Calculated properties

According to r2SCAN meta-GGA, tetragonal InCuSb (I4mm) has a volumetric mass density of 7.659 g/cm^3, a nearest-neighbor distance averaged over all atoms of 2.837 angstrom, a length of lattice vector a of 3.166 angstrom, a lattice parameter c of 12.98 angstrom and an average nearest-neighbor distance at the 12-coordinate Cu site of 2.953 angstrom.
At the r2SCAN meta-GGA level, tetragonal Mg4Sb2S (I4/mmm) shows a volumetric mass density of 3.713 g/cm^3, a nearest-neighbor distance averaged over all atoms of 2.544 angstrom, a length of lattice vector a of 4.763 angstrom, a lattice parameter c of 14.70 angstrom and an average nearest-neighbor distance at the 2-coordinate Mg site of 2.523 angstrom.